{"compound": "orthorhombic ordered Mg0.8Zn0.2Se", "space_group": "Cmc2_1", "system": "V_Zn^0, Zn-rich", "method": "r2SCAN meta-GGA", "E_form [eV]": 4.2}
{"compound": "GaGe2Bi", "space_group": "I-42d", "system": "(114) surface", "method": "r²SCAN+rVV10", "surface energy per unit area [J/m2]": 0.8}
{"compound": "tetragonal Sc3Os2Tl", "space_group": "P4/mmm", "method": "r2SCAN meta-GGA", "shear modulus [GPa]": 60, "tensile modulus [GPa]": 154}
{"compound": "spinel nickel germanate", "method": "r²SCAN+U", "remark": "without LO-TO splitting", "highest-frequency Γ mode without LO–TO splitting [cm⁻¹]": 755}
{"compound": "stannite Ag2CdSnS4", "system": "(001) facet", "method": "r2SCAN meta-GGA", "ionization potential [eV]": 5.5}
{"compound": "Zr3N2", "space_group": "R-3c", "system": "(01-12) surface", "method": "r2SCAN meta-GGA", "surface energy per unit area [J/m2]": 2.0}
{"compound": "CsDyW2O8", "space_group": "P2/c", "method": "r²SCAN+rVV10", "remark": "4f moments left out", "magnetic moment per atom [μB per atom]": 0.0}
{"compound": "LaMgB3O7", "space_group": "Cmme", "method": "r2SCAN meta-GGA", "crystal density [g/cm^3]": 4.66, "energy relative to competing phases [meV per atom]": 1, "cohesion energy [eV/atom]": 6.69}
{"compound": "stannite-type copper cadmium tin sulfide", "method": "r²SCAN+rVV10", "crystal density [g/cm^3]": 4.83, "energy relative to competing phases [meV per atom]": 7, "cohesion energy [eV/atom]": 3.70, "experiment": "density 4.778 g/cm³ (stannite, 300 K, X-ray)"}
{"compound": "Li4Ba3Bi4", "space_group": "Immm", "method": "r²SCAN+rVV10", "enthalpy of formation [eV/atom]": -1.0}
{"compound": "cubic Ti3Pd", "space_group": "Pm-3n", "method": "r2SCAN meta-GGA", "calculated band gap [eV]": 0.0}
{"compound": "Bi12GaO20", "space_group": "I23", "system": "(211) surface", "method": "r2SCAN meta-GGA", "surface energy per unit area [J/m2]": 0.5}
{"compound": "orthorhombic MnPt6Zn5", "space_group": "Cmmm", "system": "(032) facet", "method": "r2SCAN meta-GGA", "surface energy per unit area [J/m2]": 1.8}
{"compound": "orthorhombic HfZnAl", "space_group": "Imma", "system": "(100) facet", "method": "DFT (PBEsol)", "surface energy per unit area [J/m2]": 2.0}
{"compound": "orthorhombic ordered GeTe0.8Se0.2", "space_group": "Imm2", "method": "r²SCAN+rVV10", "enthalpy of formation [eV/atom]": -0.1}
{"compound": "orthorhombic La3SnSi", "space_group": "Cmmm", "method": "r²SCAN+rVV10", "enthalpy of formation [eV/atom]": -0.8}